Computed values

the reaction Zr(CH3)2Cp2* → Zr(CH3)Cp2* + CH3* on Al-terminated D023-ZrAl3(110) was studied in rev-vdW-DF2 (remark: the barrier may be too low, as DFT didn't follow the whole path; the barrier may be far too high, as the path may not begin at the reactant's lowest pose), where its stretched Zr-C bond length in the TS geometry (bond breaking) equals 3.63 Å, its ν_imag of the transition state (magnitude, slab frozen) equals 90 cm⁻¹, its Bader charge on the adsorbate in the transition state (net) equals -0.80 e and its zero-point vibrational energy correction to the forward reaction barrier equals -0.06 eV.